First-principles data

* Mo((CH3)3CN)2(N(CH3)2) adsorbed on Mo(111): optB88-vdW//rev-vdW-DF2 (remark: the same calculation in rev-vdW-DF2 missed its lab check) formation energy w.r.t. Mo(s) + CH4(g) + NH3(g) + H2(g) 3.11 eV
* single N-for-O substitution in amorphous-phase InGaZnO4, O position with first-shell Ga at 1.85, 1.86 Å and Zn at 2.11 Å in the undefected host, E_F at the CB minimum, (1/2)N2 and (1/2)O2 as energy references: HISS (remark: a learned potential made the glass; not checked against measurements, and a related check on crystals missed; a single hole may be bound too weakly; one site in one model) charged-state formation energy (q = 0) 4.59 eV
* CHCCHC adsorbed on Ru(0001) precovered with 3.9 O per nm², 1.02 nm² cell: optB88-vdW//rev-vdW-DF2 (remark: the same calculation in rev-vdW-DF2 missed its lab check on clean surfaces) formation energy w.r.t. CH4(g) + H2(g) 4.68 eV, change in adsorption energy relative to the clean surface (positive = weaker binding) 0.81 eV